DFT results

Compound; Space group; Case; Method; Remark; Result
C7H11NO4; P21, monoclinic; -; DFT (LDA); doubtful; electron effective mass m* 3.31 m_e
NiAs-type ScTe; P63/mmc; -0.8% uniaxial strain along [11-20]; DFT-PBEsol; -; "D(E) averaged from about 0.2 eV below to about 0.2 eV above EF 0.803 states/eV per atom; energy relative to the unstrained structure 0.424 meV per atom; axial stress under uniaxial loading (tensile positive) -0.567 GPa"
MgFePd6; P4/mmm, tetragonal; -; EAM (force field); -; "shear modulus (VRH average) 38.75 GPa; Hill-averaged Young's modulus 107.4 GPa; elastic constant C11 185.1 GPa; elastic constant C12 147.9 GPa; elastic constant C13 141.2 GPa; elastic constant C33 186.1 GPa"
NaLiGeTeO6; R3, rhombohedral; biaxially strained by +2% in the (0001) plane; DFT-PBEsol; -; electron effective mass m* 0.46 m_e